Simulation summary

According to r²SCAN, an O atom (bonded to 1 In, 1 Ga and 1 Zn; 2.18 Å from the defect) at an O vacancy holding two H (charge +2; as one H on metal and a hydroxyl; the missing O was bonded to 1 In and 2 Ga; nearest metals Ga at 1.9 Å, Ga at 2.1 Å, In at 2.3 Å, Zn at 2.9 Å and Zn at 3.1 Å) in amorphous InGaZnO4 (remark: such values missed their lab check; a learned potential made the glass; includes a lasting rearrangement of the glass) has a C_Q(¹⁷O) of 3.52 MHz and an asymmetry parameter η of the electric field gradient tensor of 0.21.